Calculated properties

DFT (r2SCAN) predicts that HfAs2 [Pnma] has a 5d-projected electron count per Hf site in the occupied bands of 3.0, an occupied Hf 5d band center relative to the Fermi level of -3.71 eV, a 4s-projected electron count per As site in the occupied bands of 1.6, an occupied As 4s band center relative to the Fermi level of -11.52 eV, a 4p-projected electron count per As site in the occupied bands of 3.5 and an occupied As 4p band center relative to the Fermi level of -3.94 eV.